DFT results

monoclinic InGaZnO4 in P2/m, Zn_{Ga}–Si_{Ga} pair, Ga and Zn ordered in rows, charge 0, atom: O with 1 Si at 1.64 Å and 2 Zn at 2.03 to 2.13 Å, 1.6 Å from the defect; PBEsol ΔSCF on r²SCAN geometries (remark: such values missed their lab check); core-level O 1s binding-energy shift (relative to the same site in the perfect crystal) 0.20 eV; core-level O 1s binding-energy shift (relative to the mean over O's sites in the perfect crystal) 0.47 eV